Within a dielectric-dependent hybrid + SOC, β-Al0.5Ga1.5O3/β-Al0.75In0.25GaO3 on β-Al0.75In0.25GaO3(010) (remark: this method failed a lab check: barrier for holes) is found to have a hole barrier from the first layer into the second of 0.048 eV.